DFT results

GGA-PBEsol predicts that the (11-20) face of PbSnSSe (space group R3m) (8.4 Å film) has an average nearest-neighbor distance of 2.695 Å, a z<sub>max</sub> − z<sub>min</sub> of the slab's atomic positions of 6.459 Å and a min. internuclear distance of 2.626 Å.
r²SCAN predicts that Mg<sub>4</sub>ZnCd<sub>3</sub>Te<sub>8</sub> (space group R3m) (remark: doubtful: it includes the strain energy of another functional's geometry) has a mixing enthalpy with respect to R3m MgCdTe<sub>2</sub> and R3m MgZnTe<sub>2</sub> of 1.478 meV/atom.
GGA-PBEsol gives the (100) face of NaMnP (space group P4/nmm) (5.6 Å film) a work function of 3.20 eV.
GGA-PBEsol gives a neutral O vacancy (4-fold site) in InAl3O6 (space group R3) (40-atom cell) a mean outward relaxation of the nearest neighbours around the defect of -0.053 Å and a maximum displacement of a host atom from its unrelaxed position of 0.516 Å.